Computed values

We ran ωB97X-D3(BJ) on gaseous GaH2(OEt) (name: ethoxodihydridogallium) and found that its Hirshfeld charge q(Ga) is 0.49 e, its Hirshfeld charge on each terminal H atom bonded to the central Ga is -0.12 e and its Hirshfeld fragment charge of the ethoxido ligand is -0.26 e. We ran r²SCAN + a Boltzmann size-effect model on half-Heusler MgNiBi in F-43m ((111) top surface, current in that plane and perpendicular to [10-1], single crystal with fully diffuse surfaces) (remark: not checked against measurements; its bulk resistivity comes from a calculation that missed its lab check) and found that its film resistivity ρ at t = 5 nm, T = 295 K is 22.1 uOhm cm, its film resistivity ρ at t = 10 nm, T = 295 K is 15.9 uOhm cm and its film resistivity ρ at t = 20 nm, T = 295 K is 12.7 uOhm cm. We ran HSE06 on r²SCAN+rVV10 geometries on Ti-doped polar orthorhombic HfO₂ (Pca2₁) with Ti on 6.25% of cation sites (Hf₃₀Ti₂O₆₄ SQS (one configuration), (001) film strained biaxially by -2%, collective polarization reversal with role reversal of polar and spacer layers) (remark: not checked against measurements) and found that its switching barrier E_b is 82.1 meV per formula unit. When tetragonal ZrIn₂ in I4₁/amd (after r2SCAN structural relaxation) is calculated with LAK, the ρλ along the a axis at constant λ is 22.0 ×10⁻¹⁶ Ω m², the ρ₀λ product along c (constant mean free path approximation) is 34.8 ×10⁻¹⁶ Ω m² and the ρ·λ (constant-MFP model, with ρ taken as 3/Tr σ) is 25.1 ×10⁻¹⁶ Ω m². When Hf(C₅H₅)₂Cl₂(s) (hypothetical P1̄ molecular crystal with 4 formula units in the primitive cell, packing taken from the Zr analog) is calculated with r²SCAN-D4//rev-vdW-DF2 (remark: the same calculation in rev-vdW-DF2 missed its lab check on differences between like compounds), the sublimation energy at 0 K without ZPE is 97.0 kJ mol⁻¹, the heat of sublimation at 298 K is 91.7 kJ mol⁻¹ and the change in D4 dispersion energy on sublimation (static, gas minus crystal) is 50.5 kJ mol⁻¹. When the gas-phase reaction GaH2(hmds) → GaH2 + hmds (hmds: bis(trimethylsilyl)amido) is calculated with PBE0-D3(BJ), the length of the Ga-N bond to the dissociating ligand before dissociation is 1.839 angstrom, the Wiberg-Mayer bond order to the leaving group (total) is 1.00, the relaxed force constant (1/compliance constant) of the scissile bond is 320 N/m, the sum of Bader atomic charges over the leaving ligand in the reactant is -0.55 e and the D_e (frozen fragment geometries) is 414 kJ mol⁻¹. When Ge substituting for one Al atom at a depth of 2.7 Å in Al-terminated γ-TiAl(110) (Miller indices refer to the four-atom cell) is calculated with BEEF-vdW on rescaled rev-vdW-DF2 geometries (remark: the same calculation in rev-vdW-DF2 missed its lab check on pure metals), the E_sub (Ge replacing Al, solid Ge and Al as references) is -0.09 eV and the seg. energy (ref. like site at depth 5.5 Å, negative favors this site) is 0.05 eV. We ran PBEsol + Boltzmann transport with electron-phonon scattering on K in Cmcm (axes a < b < c) (remark: in the main functional it relaxed into a higher symmetry) and found that its phonon-limited electrical resistivity along a at 295 K is 5.27 uOhm cm, its b-axis phonon-limited resistivity at 295 K is 5.27 uOhm cm, its ρ_c(295 K), phonon-limited is 5.30 uOhm cm, its phonon-limited electrical resistivity at 295 K from the direction-averaged conductivity is 5.28 uOhm cm and its EMFP at 295 K (ρλ product / phonon-limited resistivity) is 41.3 nm. When antisite disorder in Al2Ti in Cmmm (long-range order parameter -0.01, where 1 is ordered and 0 random, atoms at rest, averaged over directions) is calculated with PBEsol + Kubo-Greenwood (remark: not checked against measurements; run without spin, though such a defect may be magnetic), the electrical resistivity in the T → 0 limit is 145 uOhm cm. When a H atom occupying an As lattice site in c-boron arsenide (charge q = 0, with off-site relaxation of H, n_def = 1×10²⁰ cm⁻³, T = 300 K, relaxation-time approx.) is calculated with PBEsol (partly with r²SCAN force constants) + T-matrix and Boltzmann transport (remark: the same calculation in r2SCAN missed its lab check; from a small supercell, whose images affect the defect strongly), the frequency below which phonons contribute 50% of κ_L is 1.7 THz and the MFP below which phonons contribute 50% of the lattice thermal conductivity is 690 nm. When the aqueous cleavage of the Si-H bond of Si(SiH3)(PH2)(OH)-H (a cluster model of silicon with phosphorus) by F⁻ (3 added explicit waters, c(etchant) = 1 mol/L, along the associative path) is calculated with DLPNO-CCSD(T)/CBS//B3LYP-D4 plus ωB97M-V/SMD solvation (remark: this method missed its lab check; rough, as its top isn't a saddle), the ΔG‡(25 °C, largest rise from reactants or any earlier minimum) is 94.1 kJ mol⁻¹ and the log10 of the Eyring rate constant per bond (s⁻¹) at 25 °C and 1 M etchant is -3.7. We ran RPBE ΔSCF on r²SCAN+rVV10 geometries on a Co atom (in C2CoNO3; bonded to N and 2 C, and to 3 Rh of the surface) of reacted Co(CO)3(NO) (split into C2CoNO3 (on Rh) and CO (on Rh)) on adsorbate-free Rh (111) facet (adsorption density 1.01 nm⁻²) (remark: not checked against measurements; other products may be lower; less sure for a transition metal in a compound) and found that its Co 2p3/2 binding energy plus the adsorbate-free surface's work function, minus the 2p3/2 binding energy of Co bonded to N and 3 C in gas-phase Co(CO)₃(NO) is -3.53 eV.